We ran HSEsol on Pb6CdSnSe8 in P2/m (on the lattice of Pb6CdSnS8) and found that its computed band gap is 0.00 eV.
We ran DFT-PBEsol on Cu2MnF6 in C2/m and found that its lowest optical phonon at the zone centre (negative if imaginary) is 88.26 cm⁻¹.
When Al<sub>3</sub>Ge<sub>2</sub>O<sub>14</sub>Sr<sub>3</sub>Ta in P321, No. 150 (on the lattice of Sr3Ga3Ge2TaO14) is calculated with DFT-PBEsol, the electron effective mass is 0.44 m_e.
When NiO<sub>2</sub>Rb<sub>3</sub> in P4<sub>2</sub>/mnm, No. 136 (+1.5% uniaxial strain along [110]) is calculated with DFT-HSE06, the magnetic moment is 0.17 μB/atom.
We ran DFT-PBEsol on GdMnPb<sub>2</sub>Ru in I-4m2, No. 119 and found that its volume is 21.8 Å³/atom.
We ran DFT-r2SCAN on AlAs<sub>3</sub>Ga<sub>5</sub>P<sub>3</sub> in P3m1, No. 156 and found that its volume is 21.5 Å³/atom.
We ran DFT (LDA) on TlNa2AgO2 in I4/mmm and found that its density of states within about 0.2 eV of the Fermi level is 0.052 states/eV per atom, its shear modulus (Hill average) is 22.68 GPa, its Young's modulus (Hill average) is 60.25 GPa, its elastic constant C11 is 107.1 GPa, its elastic constant C12 is 20.89 GPa and its elastic constant C13 is 41.81 GPa.
When Ni8As2P in C2/m is calculated with DFT-PBEsol (remark: without LO-TO splitting), the highest zone-center phonon is 401 cm-1.
When CuNi<sub>2</sub> in P-3m1, No. 164 is calculated with DFT (LDA), the volume is 10.3 Å³/atom.
When ordered ZnS0.25Se0.25Te0.5 in I-42m, no. 121 is calculated with Stillinger-Weber (force field) (remark: without LO-TO splitting), the highest zone-center phonon is 410 cm-1.
We ran BLYP on Fe3GaN in Cmcm and found that its computed band gap is 0.00 eV.
We ran rVV10 on ClHSTi in R3m, No. 160 and found that its hole mass (harmonic mean over directions) is 1.218 m_e.
When GdCo2Ge2 in I4/mmm is calculated with PBEsol+U+SOC, the magnetic moment is 0.00 μB/atom.
When LuN<sub>3</sub>W in R3c, No. 161 is calculated with DFT-r2SCAN, the shear modulus (Hill average) is 40.56 GPa, the Young's modulus (Hill average) is 113.3 GPa, the elastic constant C11 is 388.0 GPa, the elastic constant C12 is 184.6 GPa and the elastic constant C13 is 103.8 GPa.
We ran DFT-PBEsol on nickel gallate in Imma, No. 74 and found that its onset of strong absorption (10 per μm) is 3.437 eV, its reflectance at 589 nm is 15.26 %, its refractive index at 589 nm is 2.252, its extinction coefficient at 589 nm is 0.232, its refractive index at 193 nm is 2.047 and its extinction coefficient at 193 nm is 0.782.
When CdHg<sub>3</sub>Te<sub>4</sub> in I-42m, No. 121 (+2% biaxial strain in the (100) plane) is calculated with DFT-HSE06, the volume is 35.8 Å³/atom.